First-principles data

When N on O's site next to interstitial H in bixbyite In2O3 (Ia-3) (charge 0) is calculated with DFT-r2SCAN (remark: such values missed their lab check), the initial-state O 1s BE shift vs. pristine bulk (one atom, 2.4 Å from defect center) is -0.07 eV, the initial-state O 1s BE shift vs. pristine bulk (one atom, 2.7 Å from defect center) is -0.18 eV, the initial-state chemical shift of the O 1s binding energy with respect to the defect-free host, averaged over 2 atoms located 2.8 Å from the center of the defect is -0.07 eV, the initial-state O 1s BE shift vs. pristine bulk (one atom, 3.3 Å from defect center) is 0.10 eV, the initial-state chemical shift of the O 1s binding energy with respect to the defect-free host, averaged over 2 atoms located 3.4 Å from the center of the defect is 0.07 eV and the initial-state O 1s BE shift vs. pristine bulk (one atom, 4.2 Å from defect center) is 0.06 eV.